Simulation summary

DFT (PBEsol) gives a scandium-on-lanthanum substitution (ScLa) (site 2 of 2) in intermetallic La₃Al₁₁ in C2/m, monoclinic (substitution level 1/6) a DOS within ~0.4 eV of E_F of 0.374 states/eV per atom.
Measurements on bulk PbWO4 (scheelite, I41/a) find a band gap of 3.9 eV. HSE06@PBE predicts that a (001) slab of stolzite (PbWO₄) (12.2 Å slab) has a theoretical energy band gap of 4.6 eV.
DFT-LDA predicts that a two-dimensional crystal of molybdenum rhenium sulfide MoReS₄ in Cm, monoclinic (2L) has a work function Φ of 4.7 eV.
DFT (PBEsol) gives a (100) slab of HInO₂ in Pmn2₁, orthorhombic (9.9 Å slab) a slab thickness between the outermost nuclei of 8.524 Å and a minimum distance between any two atoms of 1.069 Å.
DFT (PBEsol) predicts that a (100) slab of In₄AlP₄Sb in I-4, tetragonal (9.3 Å slab) has a γ_surf of 0.8 J/m².
r2SCAN meta-GGA predicts that a (001) slab of calcium germanide CaGe in Cmcm, orthorhombic (7.9 Å slab) has a γ_surf of 0.8 J/m².
revPBE predicts that a manganese-on-copper substitution (MnCu) in chalcopyrite CuInS₂ in I-42d, tetragonal (substitution level 1/8) (remark: doubtful: the moment doesn't fit the electron count, so bands are partly filled on this k-mesh) has a M_tot per cell of 4.562 μB and a highest spin moment of any atom of 4.135 μB.
DFT (PBE) predicts that ZrLiSiAs in P4/nmm, tetragonal has a DOS within ~0.2 eV of E_F of 0.191 states/eV per atom.
DFT (PBE) predicts that the (010) surface of NbVP2 in Imm2 (6.6 Å film) has a γ_surf of 2.2 J/m².
rVV10 gives a two-dimensional crystal of manganese zinc chloride MnZnCl₄ in C2/m, monoclinic (2L) an electron affinity χ of 4.7 eV.
r2SCAN meta-GGA gives a rhenium-on-chromium substitution (ReCr) in chromium silicide CrSi₂ in I4/mmm, tetragonal (substitution level 1/9) a DOS within ~0.4 eV of E_F of 0.124 states/eV per atom.
DFT (PBE) predicts that BAlSb2 in R3m has a cell parameter a of 4.048 Å and a lattice parameter c of 20.41 Å.
PET-OMat-S (machine-learned potential) predicts that chalcopyrite MgSiN₂ has a volume of 11 Å³/atom.
DFT (PBEsol) predicts that a (110) slab of tantalum tungsten oxide TaWO₄ in I4₁md, tetragonal (9.8 Å slab) has a γ_surf of 1.5 J/m².
DFT (PBEsol) predicts that a (110) slab of intermetallic NbCo₂Al in P4/mmm, tetragonal (7.9 Å slab) has a DOS within ~0.2 eV of E_F of 1.109 states/eV per atom.
DFT (PBE) predicts that the (110) surface of ZrTiN2 in P4/mmm (11.1 Å film) has a γ_surf of 1.2 J/m².